First-principles data

DFT-HSE06 gives Sr₂ZrTiO₆ in Fm3̄m a theoretical band gap of 3.91 eV.
DFT-PBE gives the (110) surface of CsCl-type LaHg in Pm-3m (8.3 Å film) a theoretical band gap of 0.00 eV.
PW91 gives the (100) surface of BiCuSeO in P4/nmm (5.8 Å film) a theoretical band gap of 0.00 eV. In experiments on bulk BiCuSeO (ZrCuSiAs type, P4/nmm), the band gap is 0.8 eV.
PBEsol+D3(BJ) gives Al₄Sb₃P in P4̄3m a theoretical band gap of 0.69 eV.
DFT-HSE06 gives the (110) surface of TaAs in I41md (7.3 Å film) a theoretical band gap of 0.00 eV.
DFT-PBE gives the (100) surface of GaBi in P4/nmm (9.3 Å film) a theoretical band gap of 0.00 eV.
DFT-PBEsol predicts that a (0 1 0)-oriented HfZr₂N₃ surface in Immm (9.1 Å thick) has a theoretical band gap of 0.00 eV.
DFT-r2SCAN gives a (1 1 1)-oriented diamond-cubic germanium surface in Fd3̄m (H-terminated 13.0 Å slab) a theoretical band gap of 0.76 eV.